| formula | symmetry | system | theory | remark | γ$_{surf}$ [J/m^2] |
|---|---|---|---|---|---|
| (110) Ag$_{4}$CuIn surface | P4/mmm | slab thickness = 8.4 Å | optPBE-vdW | doubtful: it includes the strain energy of another functional's geometry | 0.81 |
| (101) Sr$_{2}$Cu surface | I4/mcm | slab thickness = 5.1 Å | r2SCAN | - | 0.40 |
| (11$\bar{2}$0) MgLaNi$_{2}$As$_{2}$ surface | P$\bar{3}$m1 | slab thickness = 8.2 Å | PBEsol | - | 1.19 |
| (100) SrAu$_{2}$Sn$_{2}$ surface | P2$_{1}$/m | slab thickness = 9.5 Å | PET-OMat-S (machine-learned potential) | - | 0.51 |